Simulation summary

[HSE06] RbTl3V2O7 (P3m1): theoretical electronic band gap = 3.3 eV
[HSE06+D3] InAs (R3m): formation energy per atom = -0.3 eV/atom [experiment: InAs (F-43m): formation enthalpy -57.74 kJ/mol (298 K)]
[r2SCAN] Tc3Co (Pmm2): ρ = 11.02 g/cm^3, energy relative to competing phases = 34 meV/atom, E_coh = 5.84 eV/atom, Fermi-level density of states = 0.81 per eV per atom
[r2SCAN] Ni8Pd (I4/mmm): ρ = 9.61 g/cm^3, energy relative to competing phases = 23 meV/atom, E_coh = 4.57 eV/atom, Fermi-level density of states = 1.18 per eV per atom
[PBE0] CaLaLuO4 (Pnma): formation energy per atom = -3.4 eV/atom
[PET-OMat] CoNiBeSi (F-43m), temperature: 1600: spread in axial thermal expansivity (largest minus smallest) from 300 to 1600 K, by molecular dynamics with a foundation-model potential = 0.0 ppm/K
[r2SCAN] SrSc39O5N35 (P4/m): γ (most stable face and termination) = 1.60 J/m2, work function of the most stable termination of the lowest-energy surface = 2.04 eV
[a search for surface states (r²SCAN)] SrGa4O7 (P63/m), face: (1 0 0): theoretical energy range of the band gap covered by surface states = 0.49 eV, theoretical energy by which filled surface states extend into the bandgap = 0.45 eV, theoretical energy depth to which empty surface states extend into the bandgap = 0.04 eV
[r2SCAN] Pd3Zn (Pm-3m): magnetic moment = 0.0 μB/atom
[r²SCAN+rVV10] V3Te2 (001) surface (I4/mmm): specific surface energy = 0.2 J/m2
[r²SCAN+U] NiNb7V7AsO32 (P1): shear modulus = 107 GPa, E = 276 GPa
[r2SCAN] Ti6N5 (P63/mcm): cell volume per atom = 10 Å3/atom